Task: estimate the r2SCAN+rVV10 with HSE06 band edges result for P4/mbm Mo3B2(100) on P-421m BaSe3(100) (remark: this method failed a lab check: a barrier's change between two metals on one substrate).
Answer: electron barrier 1.61 eV and hole barrier 0.244 eV

Q: What does DFT (r2SCAN) give for Er6Al2Ge7 (C2/m) (remark: 4f moments left out)?
A: The net magnetic moment is 0.0 μB/atom.

Q: What does r2SCAN+rVV10 give for SnSb2Te4 (0001) (R-3m) covered by TaB (001) (Cmcm)?
A: The shortest distance across is 2.28 Å and the interface dipole is -0.731 eV.

Task: estimate the r2SCAN+rVV10 with HSE06 band edges result for ZrSe2 (0001) (P-3m1) grown on Al4C3 (0001) (R-3m).
Answer: valence offset (film less substrate) -0.224 eV and conduction offset (film less substrate) -1.52 eV